{"formula": "Fe3 Mn1 Ni12", "sg": "P4/mmm", "case": "same cell size and shape as MnPd3Ni12", "xc": "DFT (PBEsol)", "DOS within ~0.4 eV of EF [states/eV per atom]": 0.861, "spin polarization near the Fermi level [%]": -44.62, "polycrystalline shear modulus in the Voigt-Reuss-Hill approximation [GPa]": 91.61, "VRH Young's modulus [GPa]": 231.1, "elastic stiffness c11 [GPa]": 238.9, "elastic stiffness c12 [GPa]": 120.5}
{"formula": "Cr2 N2 Ti3 V1", "sg": "P-3m1", "xc": "MVS", "remark": "doubtful", "magnetic moment per atom [μ_B/atom]": 0.62}
{"formula": "Ti2MnRh2NiGa2", "sg": "P-4m2", "xc": "r2SCAN meta-GGA", "calculated band gap [eV]": 0.00}
{"formula": "Mn2NiMoO6", "sg": "R3", "case": "at 8 GPa", "xc": "r2SCAN meta-GGA", "remark": "doubtful", "mean atomic volume [Å^3/atom]": 9.9}